crystal  space group  case  theory  result
Hf6VSiC4  P-6m2  -  r2SCAN meta-GGA  density of states N(E) averaged over approximately E_F ± 0.4 eV 0.447 states/eV per atom; spin polarisation near the Fermi level 11.45 %; highest spin magnetic moment among all atomic sites 1.818 μ_B
Ir3CuAl12  Pmm2  at 5 GPa  r2SCAN+rVV10  density of states N(E) averaged over approximately E_F ± 0.4 eV 0.218 states/eV per atom
Nb2W2Se5Te3  P3m1  -  LDA+SOC  density of states N(E) averaged over approximately E_F ± 0.4 eV 0.438 states/eV per atom
RuIr2NbO8  Cmm2  -1% biaxial strain in the (001) plane  DFT (PBEsol)  density of states N(E) averaged over approximately E_F ± 0.4 eV 0.419 states/eV per atom; strain energy 2.471 meV atom⁻¹; ⟨σ_∥⟩ (tension positive) -3.379 GPa